Calculated properties

Q: What does r²SCAN+SOC give for orthorhombic CsLiThS$_3$ (space group Cmcm)?
A: The energy separation of the spin-split valence bands is 0.00 meV, the valence-band linear Rashba/Dresselhaus spin-splitting coefficient is 0.00 eV Å, the spin splitting of the conduction band is 0.00 meV and the spin-splitting strength α in the conduction band is 0.00 eV Å.